Calculated properties

orthorhombic InB₃N₂As₂ (Imm2, #44) by r2SCAN+D3(BJ) → formation energy 0.25 eV per atom